Simulation summary

Q: What does DFT (r2SCAN) give for Y2Fe2In (P2/m, #10)?
A: The unit-cell edge length a is 3.693 Å, the lattice parameter b is 4.157 Å, the length of lattice vector c is 6.984 Å, the calculated density is 6.483 g/cm^3, the mean nearest-neighbour distance is 2.570 Å and the average distance d_avg from In to the 2 nearest atoms is 2.879 Å.